First-principles data

Within HSE06 on r2SCAN geometries, interstitial H (charge 0; as H on metal; nearest metals Zn at 1.7 Å, Ga at 2.2 Å, Zn at 2.8 Å, Ga at 2.8 Å and Ga at 3.0 Å) in amorphous InGaZnO4 (remark: not checked against measurements; a learned potential made the glass; this form is never the stable one in HSE06) is found to have a standard deviation σ of the entire In, Ga and H hyperfine pattern in ESR of 16.0 mT, an rms width of the whole ESR spectrum from In, Ga and H hyperfine coupling with the dominant nucleus omitted of 4.0 mT and a participation ratio (PR) of the spin density as a fraction of a roughly 170-atom cell of 0.029.
Within ωB97M-V//ωB97X-D3(BJ), the gas-phase dissociation InMe2(O2CH)⁻ (rearranged) → InMe2⁻ + O2CH (remark: not checked against measurements) is found to have an E_diss at 0 K of 3.85 eV.
the gas-phase reaction e + ZnHI → ZnH + I⁺ + 2e was studied in CCSD(T)//ωB97X-D3(BJ) (remark: not checked against measurements), where its thermodynamic threshold energy at 0 K equals 13.70 eV.
Within r2SCAN with a full core hole, an O atom (neighbours In at 2.11 Å (which has 6 O), In at 2.17 Å (6 O), In at 2.17 Å (6 O)) in amorphous In-Ga oxide (In:Ga = 3:1) (defect-free, quenched sample 4, 1 eV broadening, energy scale calibrated to ZnO's measured peak) (remark: not checked against measurements; a learned potential made the glass) is found to have an O K-edge absorption cross section at the 1st of 2 peaks of 1.13 Mb and an O K-edge absorption cross section at the 2nd of 2 peaks of 0.90 Mb.
Within rev-vdW-DF2, the surface reaction CH2CHCHC* + O* ⟶ CHCHCHC* + OH* on the Ru(10-11) slab (remark: a lower path, on which other bonds change too, may exist) is found to have a stretched C-H bond length in the TS geometry (bond breaking) of 1.57 Å, a r(H···O) of the newly forming bond in the transition structure of 1.28 Å, a magnitude of the TS imaginary frequency with the slab atoms held fixed of 1597 1/cm, a net Bader charge of the adsorbate at the transition state of -1.56 e and a change in forward activation energy on including zero-point energy of -0.14 eV.
the fourth transition state in the aqueous oxidation of the In-P bond of In(OH)2(H2O)-PH2 (a cluster model of InP) by HO2⁻ (3 further explicit waters, etchant at 1 mol/L, multistep oxidation; at this point: In-P breaks) was studied in B3LYP-D4/C-PCM, where its In–P(leaving group) distance equals 3.680 Å and its absolute value of the imaginary frequency equals 54 1/cm.
Within ωB97X-D3(BJ), the gas-phase reaction Hf(CH3)2Cp2 + Si(OH)(CH3)(OSiH3)2 → Hf(OSi(CH3)(OSiH3)2)(CH3)2Cp + CpH (second reactant: a molecular model of a silanol beside a methyl; surface modeled: a low-k organosilicate) is found to have a length of the newly formed Hf–O bond in the first product of 1.96 Å, a Mayer's bond order for the new hafnium-oxygen bond in the first-listed product of 0.93, a net atomic charge of Hf in the first product by Hirshfeld partitioning of 0.69 e, a H-C bond length in the second product (bond formed by the reaction) of 1.11 Å and a Mayer bond order of the new H-C bond in the second product of 0.92.
Within r2SCAN+rVV10 on rescaled rev-vdW-DF2 geometries, one Rh dopant at a first-layer Ir lattice site of the Ir(111) slab (remark: the same calculation in rev-vdW-DF2 missed its lab check on pure metals) is found to have a formation energy of substitutional Rh on the Ir site (referenced to the elemental solids) of -0.11 eV and an E_seg (vs. equivalent site 4.4 Å deep, negative when this site is preferred) of -0.02 eV.